According to LDA on r2SCAN+rVV10 geometries, aluminum replacing hafnium paired with a vacancy of oxygen at the 180-degree domain wall on (100) in polar orthorhombic (Pca21) HfO2 (tetragonal distortion in phase across the boundary, polar layers not offset, net charge +1, pair at nonpolar parent coordinates (0, 0, 0) and (0.25, -0.25, -0.25), O site of coordination number 3, 51 Å² of boundary per pair) (remark: not checked against measurements; uncorrected for its images' field, which can attract the wall) has an absolute value of the defect energy difference between the two domains of 0.298 eV.

At the r2SCAN+rVV10 level, Y in place of Zr paired with a vacancy of O at the 180° domain wall on (010) in polar orthorhombic (Pca21) ZrO2 (with the tetragonal pattern kept and the polar layers in register, charge +1, defect at (0, 0, 0) and (-0.25, -0.25, -0.25) of the non-polar parent's cell, 3-fold O site, one defect per 54 Å² of wall) (remark: not checked against measurements; the defect's form is only metastable; uncorrected for its images' field, which can attract the wall) shows an absolute value of the defect energy difference between the two domains of 0.049 eV.

At the LDA on r2SCAN+rVV10 geometries level, lanthanum replacing hafnium paired with a vacancy of oxygen at the 180-degree domain wall on (100) in polar orthorhombic (Pca21) HfO2 (tetragonal distortion in phase across the boundary, polar layers not offset, net charge +1, pair at nonpolar parent coordinates (0.5, 0, 0.5) and (0.25, -0.25, 0.25), O site of coordination number 3, 51 Å² of boundary per pair) (remark: not checked against measurements; the defect changes its form as the wall passes; uncorrected for its images' field, which can attract the wall) shows an absolute value of the defect energy difference between the two domains of 0.871 eV.

According to HSE06 on r2SCAN+rVV10 geometries, lanthanum replacing hafnium paired with a vacancy of oxygen at the 180-degree domain wall on (110) in polar orthorhombic (Pca21) Hf0.5Zr0.5O2 (tetragonal pattern flipped across the wall, polar layers lined up, alternating cation planes stacked along c, complex in the +1 charge state occupying (0, 0, 0) and (0.25, -0.25, 0.25) of the nonpolar parent structure, 3-coordinated oxygen site, one complex every 74 Å² of wall) (remark: not checked against measurements; the defect changes its form as the wall passes; uncorrected for its images' field, which can attract the wall) has an absolute value of the defect energy difference between the two domains of 0.001 eV.

At the PBEsol on r2SCAN+rVV10 geometries level, a vacant O site at the 180° domain wall lying in the (010) plane of the polar o-phase (Pca2₁) of Hf0.5Zr0.5O2 (one defect of charge +2 per 53 Å² of wall, located at (0.25, 0.75, 0.25) of the non-polar parent cell, 3-coordinate oxygen site, cation species alternating plane by plane along c, tetragonal pattern conserved, polar layers in registry) (remark: not checked against measurements; uncorrected for its images' field, which can attract the wall) shows an absolute value of the defect energy difference between the two domains of 0.001 eV.

According to r2SCAN+rVV10, a vacancy of O at the 180° domain wall on (010) in polar orthorhombic (Pca21) HfO2 (with the tetragonal pattern kept and the polar layers in register, charge +2, defect at (0.25, 0.25, 0.25) of the non-polar parent's cell, 4-fold O site, one defect per 53 Å² of wall) (remark: not checked against measurements; uncorrected for its images' field, which can attract the wall) has an absolute value of the defect energy difference between the two domains of 0.001 eV.

At the HSE06 on r2SCAN+rVV10 geometries level, strontium replacing hafnium paired with a vacancy of oxygen at the 180-degree domain wall on (010) in polar orthorhombic (Pca21) HfO2 (tetragonal distortion in phase across the boundary, polar layers not offset, net charge 0, pair at nonpolar parent coordinates (0, 0, 0) and (0.25, -0.25, 0.25), O site of coordination number 3, 53 Å² of boundary per pair) (remark: not checked against measurements; the defect partly reverses its neighbours; the defect changes its form as the wall passes) shows an absolute value of the defect energy difference between the two domains of 0.945 eV.

According to PBEsol on r2SCAN+rVV10 geometries, yttrium replacing hafnium paired with a vacancy of oxygen at the 180-degree domain wall on (110) in polar orthorhombic (Pca21) Hf0.5Zr0.5O2 (tetragonal pattern flipped across the wall, polar layers lined up, alternating cation planes stacked along c, complex in the +1 charge state occupying (0, 0, 0) and (0.25, -0.25, -0.25) of the nonpolar parent structure, 3-coordinated oxygen site, one complex every 74 Å² of wall) (remark: not checked against measurements; the defect changes its form as the wall passes; uncorrected for its images' field, which can attract the wall) has an absolute value of the defect energy difference between the two domains of 0.097 eV.

According to r2SCAN+rVV10, Si in place of Zr at the 180° domain wall on (100) in polar orthorhombic (Pca21) ZrO2 (with the tetragonal pattern reversed and the polar layers in register, charge 0, defect at (0, 0, 0) of the non-polar parent's cell, one defect per 51 Å² of wall) (remark: not checked against measurements; the defect partly reverses its neighbours; the two domains differ here, though by symmetry they shouldn't) has an absolute value of the defect energy difference between the two domains of 0.031 eV.